[PET-MAD-S 1.6 (machine-learned potential)] PtSeO4 (#82): bulk modulus = 58 GPa
[MACE-MPA-0 (machine-learned potential)] Pb2MgSnSe4 (#10): bulk modulus = 49 GPa
[HSE06 hybrid DFT] VRuGe (#187): bulk modulus = 234 GPa
[DFT (PBEsol)] W4NbMo3 (#8): bulk modulus = 289 GPa
[DFT (PBEsol)] ZnGa4As4S (#160): bulk modulus = 70 GPa
[rVV10] ZrSnBr8 (#3): bulk modulus = 15 GPa
[DFT (PBEsol)] Hg7S6Se (R3m): bulk modulus = 59 GPa
[MACE-MPA-0 (machine-learned potential)] Ru2RhNiAl4 (Pmm2): bulk modulus = 190 GPa